Task: estimate the r2SCAN+rVV10 result for K3BiNp2Se6 [C2/m].
Answer: electron m* at 2° relative to the a axis 2.4 m_0, effective electron mass at 2° to the ab-plane normal 5.0 m_0 and electron effective mass along [010] 9.3 m_0

Task: estimate the r2SCAN result for Ag5CuSe4 [Immm].
Answer: EFG tensor eigenvalue V_zz for Cu -2.29 ×10²¹ V/m², electric field gradient asymmetry η at the copper nucleus 0.17, Cu NQCC (absolute value) 12.2 MHz and highest NQR transition frequency for Cu 6.12 MHz

Task: estimate the r2SCAN result for Au3O4 [P2_1/c].
Answer: resistivity–mean free path product along the worst axis 47.0 ×10⁻¹⁶ Ω m² and transport spin polarisation -1 %

Task: estimate the r2SCAN result for Mn6Ga2CN [Fm-3m].
Answer: ħω_p 1.69 eV, square root of the mean-square Fermi velocity 2.16 ×10⁵ m/s and λ × ρ_0 42.0 ×10⁻¹⁶ Ω m²